DFT results

r2SCAN+rVV10 predicts that KZnF$_3$(110) grown on MnF$_2$(100) has an ideal work of separation (W$_{sep}$) of 0.835 J/m², a shortest nearest-neighbour distance across the interface of 1.90 Å and a dipole potential step across the interface of -0.544 eV.